Formula; System; Theory; Remark; Initial-state chemical shift of the Zn 1s binding energy from its mean in the defect-free film [eV]; Initial-state chemical shift of the Zn 1s XPS binding energy from the same atom's defect-free value [eV]
amorphous InGaZnO4; "Zn atom (bonded to 4 O; 2.22 Å from the defect) at interstitial H (charge -1; as a hydroxyl; nearest metals Zn at 2.2 Å, Zn at 2.3 Å, Ga at 2.4 Å, In at 2.7 Å and In at 3.0 Å)"; DFT (r2SCAN); "not checked against measurements; a learned potential made the glass; it may ionize in a larger cell; metals trap two of the electrons, and in HSE06 such forms are almost never as stable as charge +1; includes a lasting rearrangement of the glass; without the cell's charged background, about 0.2 eV higher per unit of positive charge; with the core hole its sign may differ"; 0.39; -0.20